Calculated properties

Zr₄Fe₂Pt₂Sb₃As [#5] by GGA-PBEsol => enthalpy of formation -0.85 eV/atom
HfSSe [#15] by SevenNet-0+D3(BJ) (machine-learned potential) => cell volume per atom 22.7 Å^3/atom
CoPtAl₂ [#123] by r²SCAN => incompressibility 203 GPa
Sc₄Co₃Ga [#123] by PBEsol+DMFT => largest screened d-shell local moment in the paramagnetic phase 0.268 μ_B, maximum equal-time d-shell moment 1.431 μ_B, quasiparticle mass renormalisation 1.474
La2BiS [R-3m] by r²SCAN+SOC => mean density of states in a window of roughly ±0.2 eV centred on EF 0.495 states/eV per atom, Fermi-surface average of vF 4.545 10⁵ m/s
Mg₄RhPd₂Au [#166], point defect V_Au⁰, 32-atom cell, from the pure elements by GGA-PBEsol => formation energy 1.37 eV
NiAg2Cu4 [R3m], (11-20) surface, 4.0 Å film by r²SCAN => E_vac − EF 4.34 eV
NbRu₃(100) [#139], 3.8 Å film by HSE03 (remark: doubtful: it includes the strain energy of another functional's geometry) => surface energy 2.81 J m⁻²
AgHg₂GaSe₄ [#121], point defect Bi_Hg, 1 in 8 by N12 (remark: doubtful) => substitution energy 0.70 eV
CaAuInGa [#12] by DFT-LDA => mean density of states in a window of roughly ±0.2 eV centred on EF 0.326 states/eV per atom
SrAgVTe₃ [#11] by r²SCAN => cell volume per atom 28.1 Å^3/atom
Hf₄TaSe₁₀ [#164], point defect As_Se (site 1 of 5), 1 in 40 by rVV10 => mean density of states in a window of roughly ±0.4 eV centred on EF 0.252 states/eV per atom
Cd3HgZn3Te7 [R3m], Al substituting for Zn (site 1 of 3), 1 in 9 by r²SCAN (remark: doubtful) => substitution energy 1.01 eV
V₃CrRu₄ [#229] by r²SCAN (remark: doubtful) => enthalpy of formation -0.24 eV/atom
Ta₂Pd₉Au [#123], point defect Pd_Ta⁰, 24-atom cell, from the pure elements by vdW-DF-C09 (remark: doubtful: it includes the strain energy of another functional's geometry) => formation energy 2.17 eV
Ba8Au2P [C2/m], (100) surface, 13.2 Å film by r²SCAN (remark: doubtful: the cells may differ in a second way, such as a distortion that only some of them made, so their differences needn't come from the stated change) => surface energy 0.25 J m⁻²
Sr₂AsCl(112̄0) [#166], 4.5 Å film by HSE => surface energy 0.58 J m⁻²
Mn₃WO₆ [#148] by GGA-PBEsol (remark: not the ground state; doubtful: two programs disagree under PBEsol) => reflectance (589 nm) 17.26 %, 589 nm extinction coefficient 0.890, 193 nm extinction coefficient 1.345
C15 NbCr₂ [#227], point defect Au_Nb, 1 in 8 by GGA-PBEsol => substitution energy 0.58 eV
ZnO2 [Pa-3], Ir substituting for Zn, 1 in 8 by r²SCAN => lattice parameter a 4.887 angstrom, avg. dopant–NN distance (6 neighbors) 2.002 angstrom, relative change in mean atomic volume 0.862 %
Sm₂Ti₂O₅S₂(101) [#139], 11.2 Å film by GGA-PBEsol => mean nearest-neighbor separation 2.121 angstrom, extent of the slab's atomic coordinates along the surface normal 10.18 angstrom, minimum atomic pair distance r_min 1.785 angstrom
Mg₂ZrTiN₄ [#10], point defect C_N (next to 3 Mg, 1 Ti and 2 Zr), 1 in 16 by HSE => substitution energy 4.34 eV
Pd₉Te₁₇N [#160] by HSE => mean density of states in a window of roughly ±0.4 eV centred on EF 0.383 states/eV per atom
Ag₃In(100) [#139], 4.2 Å film by HSE (remark: doubtful) => mean density of states in a window of roughly ±0.2 eV centred on EF 0.252 states/eV per atom